Simulation summary

BeTe (F-43m), +1.6% biaxial strain in the (001) plane; PBEsol; longitudinal wave velocity of the polycrystalline aggregate: 4.671 km/s; v_t (polycrystal): 2.820 km/s; elastic-constant Debye temperature T_D: 329.1 K
In₃BP₄ (P4̄3m, no. 215); GFN1-xTB (tight binding); longitudinal wave velocity of the polycrystalline aggregate: 5.112 km/s; v_t (polycrystal): 2.504 km/s; elastic-constant Debye temperature T_D: 297.2 K
antifluorite Rb₂Se (Fm3̄m, no. 225), +0.75% biaxial strain in the (001) plane; PBEsol; longitudinal wave velocity of the polycrystalline aggregate: 2.723 km/s; v_t (polycrystal): 1.463 km/s; elastic-constant Debye temperature T_D: 139.7 K
ordered Mo₀.₂₅W₀.₇₅ (Fm3̄m, no. 225); PBEsol; longitudinal wave velocity of the polycrystalline aggregate: 5.468 km/s; v_t (polycrystal): 2.948 km/s; elastic-constant Debye temperature T_D: 391.8 K
rock-salt CaSe (Fm-3m); PET-OMAD-S (machine-learned potential); longitudinal wave velocity of the polycrystalline aggregate: 4.819 km/s; v_t (polycrystal): 2.874 km/s; elastic-constant Debye temperature T_D: 322.8 K
c-BN, -2% uniaxial strain along [110]; PBEsol; longitudinal wave velocity of the polycrystalline aggregate: 16.23 km/s; v_t (polycrystal): 10.57 km/s; elastic-constant Debye temperature T_D: 1923 K; vs experiment: unstrained BN (zinc blende, F-43m): longitudinal speed of sound = 16420 m/s (average calculated from measured elastic moduli), transverse speed of sound = 11200 m/s (orientational average, inelastic X-ray scattering); unstrained BN (zincblende, F-43m): Debye temperature = 1700 K (derived from infrared spectrum, infrared spectroscopy)
rock-salt KCl (Fm-3m); LDA; longitudinal wave velocity of the polycrystalline aggregate: 4.275 km/s; v_t (polycrystal): 2.315 km/s; elastic-constant Debye temperature T_D: 252.8 K; vs experiment: longitudinal speed of sound = 3.929 km/s (rock salt, single crystal, 298 K, Hill average of single-crystal elastic constants, ultrasonic pulse), transverse speed of sound = 2.18 km/s (sylvite, isotropic polycrystalline average), Debye temperature = 227 K (from elastic constants at ordinary temperatures)
ordered CuI₀.₂₅Br₀.₇₅ (P4̄3m, no. 215); GFN1-xTB (tight binding); longitudinal wave velocity of the polycrystalline aggregate: 3.707 km/s; v_t (polycrystal): 1.629 km/s; elastic-constant Debye temperature T_D: 185.3 K
LiRhAl2 (Fm-3m); PET-OMAD-S (machine-learned potential); longitudinal wave velocity of the polycrystalline aggregate: 6.113 km/s; v_t (polycrystal): 3.306 km/s; elastic-constant Debye temperature T_D: 463.1 K
Cr3Mo (Fm-3m); PBEsol; longitudinal wave velocity of the polycrystalline aggregate: 7.186 km/s; v_t (polycrystal): 3.799 km/s; elastic-constant Debye temperature T_D: 548.6 K
α-Zr₂N₂S, +1% biaxial strain in the (0001) plane; PBEsol; longitudinal wave velocity of the polycrystalline aggregate: 6.953 km/s; v_t (polycrystal): 3.844 km/s; elastic-constant Debye temperature T_D: 523.9 K
half-Heusler YPdBi; PET-OMAD-S (machine-learned potential); longitudinal wave velocity of the polycrystalline aggregate: 3.858 km/s; v_t (polycrystal): 2.112 km/s; elastic-constant Debye temperature T_D: 242.2 K